Calculated properties

DFT (PBEsol) run on Ru2CuAl (P4/mmm) finished: computed bandgap = 0.00 eV